First-principles data

Q: What does r2SCAN give for the thallium gallium aluminum phosphide TlGa$_3$Al$_2$P$_6$ (P3m1, no. 156)?
A: The hole effective mass (harmonic mean over directions) is 0.326 m_0.

Task: estimate the PBEsol result for the potassium silver zirconium sulfide K$_2$Ag$_2$ZrS$_4$ (C222, no. 21) (remark: doubtful).
Answer: hole effective mass (harmonic mean over directions) 1.227 m_0

Q: What does r2SCAN+D3(BJ)-ATM give for the sodium indium chloride Na$_3$InCl$_6$ (R$\bar{3}$, no. 148) (remark: doubtful)?
A: The hole effective mass (harmonic mean over directions) is 4.456 m_0.

Q: What does mTASK give for the hafnium titanium tin carbide Hf$_2$TiSnC$_4$ (P3m1, no. 156)?
A: The hole effective mass (harmonic mean over directions) is 0.432 m_0.